Within DFT (LDA), La2SO6(001) surface in C2/c (8.1 Å film) is found to have an ionization energy of 5.21 eV.

Within r²SCAN+rVV10, a freestanding sheet of BN in P-6m2 (2 layers) (remark: doubtful) is found to have an ionization energy of 6.10 eV.

Within DFT (PBE), Ga3AsSb2(11-20) surface in P3m1 (6.4 Å film) is found to have an ionization energy of 4.75 eV.

Within DFT (PBE), orthorhombic MgSiN2(010) surface (9.7 Å film) is found to have an ionization energy of 5.48 eV.